Simulation summary

Ag2Au6Ca3Sr (space group F222, #22) by DFT-PBEsol (remark: doubtful: the cell and its end members may not have kept one structure) → enthalpy of mixing ΔH_mix from the Fmmm end members Sr2Au3Ag and Ca2Au3Ag 4.582 meV/atom
ZrCu2Na2S4(001) surface (space group C2/m, #12), 6.5 Å film by hybrid DFT (HSE06) → theoretical Eg 1.04 eV